Computed values

## Ti2HfCN2 (space group P3m1)
DFT-PBEsol results
D(E) averaged from about 0.4 eV below to about 0.4 eV above EF: 0.339 states/eV per atom